Simulation summary

| formula | case | theory | remark | segregation energy from the same sort of site in bulk NiSi (negative if bound) (most stable site) [eV] |
|---|---|---|---|---|
| (111) twin boundary in MnP-type NiSi with interstitial nitrogen | 0.88 at/nm² of solute | r2SCAN | not checked against measurements | -1.10 |